Q: What does hybrid DFT (HSE06) give for an Al atom (bonded to 4 O at 1.75 to 1.84 Å; 3.0 Å from the defect's centre; 5.4 Å into the amorphous Al2O3 from the interface) at an O vacancy (charge +2; 5.2 Å into the amorphous Al2O3 from the interface) in a stack of amorphous Al2O3 on amorphous SiO2 (remark: one small model of the interface; includes a wider rearrangement of the stack)?
A: The intrinsic-atomic-orbital (IAO) charge of Al (ground state) is 1.32 e.

Task: estimate the hybrid DFT (HSE06) result for an Al atom (bonded to 4 O at 1.76 to 1.84 Å; 3.2 Å from the defect's centre; 4.8 Å into the amorphous Al2O3 from the interface at the Ga face (0001) of GaN) at interstitial H (charge +1; 2.6 Å into the amorphous Al2O3 from the interface at the Ga face (0001) of GaN) in a stack of (0001) GaN capped with Al₂O₃ (remark: one small model of the interface; the glass has partly ordered).
Answer: intrinsic-atomic-orbital (IAO) charge of Al (ground state) 1.37 e